Crystal & Symmetry & Case & Functional & Remark & Substitutional energy [eV] \\
\hline
InAlAsSb & R3m & Se(As) defect, 1 in 7 & PET-OMat-S (machine-learned potential) & - & -0.1 \\
TiTaSi4 & C2 & Mo(Ti) defect, 1 in 5 & PET-MAD-S 1.6 (machine-learned potential) & - & 1.2 \\
NbNiSi & F-43m & Ti substituting for Nb, 1 in 8 & PBEsol & doubtful: it includes the strain energy of another functional's geometry & -1.4 \\
zinc orthosilicate phase II & - & Sb(Zn) defect, 1 in 8 & SevenNet-0 (machine-learned potential) & - & 2.6 \\
C49 zirconium disilicide & - & Ga(Si) defect (next to 4 Si and 4 Zr), under +1.2% of biaxial strain in the (001) plane, 1 in 20 & PET-OMAD-S (machine-learned potential) & - & 0.2 \\
CoNi2Al3 & P-3m1 & Zn(Al) defect (next to 2 Co and 6 Ni), 1 in 18 & PET-OMat-S (machine-learned potential) & - & 0.8 \\
niobium monophosphide & I4_1md & Hf(Nb) defect, 1 in 18 & revTPSS & doubtful: it includes the strain energy of another functional's geometry & -0.2 \\
MnHg2S3 & I-4m2 & As substituting for S (next to 2 Hg and 2 Mn), 1 in 12 & MACE-MPA-0 (machine-learned potential) & - & 1.0 \\